Computed values

| Compound | Space group | Case | Theory | Remark | Result |
|---|---|---|---|---|---|
| La₃Au₇Ge₄ (100) | C2/m | - | DFT-r2SCAN | - | WF 3.40 eV |
| Zr₄SiC₂ | P6₃/mmc | - | DFT-r2SCAN | - | formation enthalpy -0.77 eV per atom |
| Sr₁₆LaSc₇W₈O₄₈ | P1̄ | - | r2SCAN+U | - | formation enthalpy -3.16 eV per atom |
| CaVSi₂O₆ | C2/c | - | r2SCAN+U | - | K_0 117 GPa |
| CuPt-ordered GaAs₀.₅P₀.₅ (112̄0) | - | - | DFT-r2SCAN | - | surface energy σ 0.79 J/m² |
| ordered Sc₀.₂₅Al₀.₇₅N | Amm2 | Pd_Sc defect | r2SCAN, against HSE06's band edges | - | donor ionisation energy (E_C − E_D) 2.62 eV; defect acceptor level above the valence band edge 2.61 eV; energy separation between the deepest defect level and the nearest band edge 1.52 eV |
| clinopyroxene ZnSiO3 | C2/c | - | DFT-r2SCAN | - | net magnetic moment μ 0.00 μB/atom |
| Cs₂YbCl₄ | I4/mmm | - | r2SCAN+rVV10 | - | net magnetic moment μ 0.00 μB/atom |
| Sr₈ZnMn₃Ge₈O₄S₂₄ | I4̄ | - | DFT-r2SCAN | the magnetic order is undecided | net magnetic moment μ 0.10 μB/atom |
| Y3ThBi4 | Cmmm | - | r2SCAN+rVV10 | - | formation enthalpy -1.05 eV per atom |
| Sc₈VN₆ | R3̄ | - | r2SCAN+rVV10 | - | shear modulus 75 GPa; Young's modulus 189 GPa |
| K2PtAs2 | Cmcm | - | DFT-HSE06 | - | calculated smallest direct band-gap energy E_g,dir 0.96 eV; calculated E_g (with SOC) 0.96 eV |
| CrAs (chromium monoarsenide) | P6₃/mmc | (101̄0) facet | DFT-r2SCAN | on (10−10), O next to Cr, H to As | dissociative chemisorption energy of H₂O with fragments on neighbouring sites at the r²SCAN level -1.90 eV |
| Pb₁₈PdTiO₂₂ | I4 | - | HSE06+D3 | - | calculated E_g (with SOC) 2.14 eV; ρ 9.47 g/cm^3; energy relative to competing phases 68 meV atom⁻¹ |
| BaSrInSbO₆ | F4̄3m | - | DFT-r2SCAN | - | average volume per atom 13.9 Å³ per atom |
| ScAgGa | P6̄m2 | - | DFT-r2SCAN | - | net magnetic moment μ 0.09 μB/atom |